{"compound": "Li2PtF6", "space_group": "P42/mnm", "method": "r²SCAN", "binding energy per atom relative to free atoms (SOC included) [eV/atom]": 3.87}
{"compound": "orthorhombic tantalum(V) oxide", "space_group": "Pmmn, no. 59", "method": "r²SCAN", "binding energy per atom relative to free atoms (SOC included) [eV/atom]": 7.25, "experiment": "Ta2O5 (rhombic): cohesive energy = 7.1745 eV per atom (0 K)"}
{"compound": "CaTa2O6", "space_group": "C2/m", "method": "r²SCAN", "binding energy per atom relative to free atoms (SOC included) [eV/atom]": 7.04}